Calculated properties

crystal & symmetry & system & theory & remark & result \\
\hline
orthorhombic LaAgRuO4 & Pmc2_1, No. 26 & - & r2SCAN+U & - & volume 14.7 Å^3/atom \\
tetragonal NaAsN2 & I-42d, No. 122 & - & diffusion Monte Carlo on cohesion (with LDA's fixed nodes) & - & cohesive energy E_coh from diffusion quantum Monte Carlo 3.59 eV/atom \\
Pd3H2 & P-3m1 & - & r2SCAN & - & rigidity modulus 33 GPa; modulus of elasticity in tension 94 GPa \\
orthorhombic SrZn & Cmcm, No. 63 & - & r2SCAN & - & formation energy per atom -0.20 eV/atom \\
monoclinic RhNbO4 & P2_1, No. 4 & - & HSE06 & - & calculated band-gap energy 2.16 eV \\
rhombohedral LiSr3RuO6 & R-3c, No. 167 & - & r2SCAN & - & net magnetization 0.00 Bohr magnetons per atom \\
monoclinic Cu3HgMnSbO6 & C2, No. 5 & - & r2SCAN+U & the magnetic order is undecided & net magnetization 0.00 Bohr magnetons per atom \\
HfMoCo4ZnAl & P4/mmm & - & r2SCAN & - & density 9.52 g/cm^3; E_hull (compound itself excluded from the hull) 18 meV atom⁻¹; cohesive energy 4.77 eV/atom; DOS at EF 0.25 per eV per atom \\
monoclinic Cs2SrSnI6 & P2_1/c, No. 14 & - & r2SCAN & - & volume 48.9 Å^3/atom \\
trigonal Bi2SbTe5 & P-3m1, No. 164 & - & r2SCAN+rVV10 & - & net magnetization 0.00 Bohr magnetons per atom \\
In2MoO5 & P1 & - & r2SCAN+U & the magnetic order is undecided & largest local moment 1.24 Bohr magnetons; saturation magnetization 0.23 T; energy of the lowest non-ferromagnetic order relative to the ferromagnetic state 0.0 meV per magnetic atom \\
BaTiHO2 & P63/mmc & - & r2SCAN & - & rigidity modulus 65 GPa; modulus of elasticity in tension 164 GPa \\
monoclinic MgNi3Fe5Cr3O16 & Cm, No. 8 & - & r2SCAN & - & formation energy per atom -1.93 eV/atom \\
rhombohedral Bi2Sb2PoTe2 & R-3m, No. 166 & - & r2SCAN+rVV10 & - & formation energy per atom -0.14 eV/atom \\
In2GeSe5 & C2221 & - & r2SCAN+rVV10 & - & volume 28.3 Å^3/atom \\
monoclinic CoHfS3 & C2/m, No. 12 & - & r2SCAN+rVV10 & - & net magnetization 0.00 Bohr magnetons per atom \\
Ag2RuCO2F6 & P-1 & - & HSEsol & - & calculated band-gap energy 2.34 eV \\
Nb4GaC3 & P63/mmc & (10-10) surface & r2SCAN & - & E_surf 2.21 J/m^2 \\
triclinic SiSeF8 & P1, No. 1 & - & r2SCAN+rVV10 & - & formation energy per atom -2.60 eV/atom \\
monoclinic Ba2NiAlN3 & C2/m, No. 12 & - & r2SCAN & - & density 5.52 g/cm^3; E_hull (compound itself excluded from the hull) 277 meV atom⁻¹; cohesive energy 4.45 eV/atom \\
NaCo2O4 & P21/m & - & r2SCAN+U & - & density 4.49 g/cm^3 \\
tetragonal TiSeF8 & P4_1, No. 76 & - & r2SCAN+rVV10 & - & density 2.85 g/cm^3; E_hull (compound itself excluded from the hull) 35 meV atom⁻¹; cohesive energy 4.18 eV/atom \\
orthorhombic NiTiMoO6 & Pbcn, No. 60 & - & r2SCAN+U & the magnetic order is undecided & largest local moment 1.67 Bohr magnetons; saturation magnetization 0.00 T; energy of the lowest non-ferromagnetic order relative to the ferromagnetic state 0.0 meV per magnetic atom \\
monoclinic IrP2O5 & C2/c, No. 15 & - & r2SCAN+rVV10 & - & formation energy per atom -1.80 eV/atom \\